Simulation summary

formula, case, functional, remark, average absolute value of C_Q(²H) across 23 sites [MHz], "²H quadrupole coupling e²qQ/h (C_Q), smallest magnitude among 23 sites [MHz]", largest absolute ²H quadrupole coupling constant C_Q among 23 sites [MHz], 1σ spread in the magnitude of C_Q(²H) across 23 sites [MHz], size of the quadrupole coupling C_Q of ²H (mean over the 7 sites where it's bonded to 1 In and 1 Ga) [MHz], size of the quadrupole coupling C_Q of ²H (mean over the 3 sites where it's bonded to 1 In and 1 Zn) [MHz]
amorphous InGaZnO4 of low density (4.75 g/cm³), H on metal at an O vacancy holding one H (charge +1), HSE06 on r²SCAN geometries, "such values missed their lab check, which had only other elements; a learned potential made the glass; some sites include a lasting rearrangement of the glass", 0.059, 0.029, 0.084, 0.015, 0.067, 0.058